Calculated properties

crystal  symmetry  case  method  remark  diffusion activation energy Q, E_f + Em, stoichiometric composition at 300 °C [eV]
nickel disilicide  Fm-3m  Ni_Si-V_Si pair  GGA-PBEsol  the same calculation in r2SCAN missed its lab check on diffusion in compounds; which defect holds an off-stoichiometry is unsure  3.30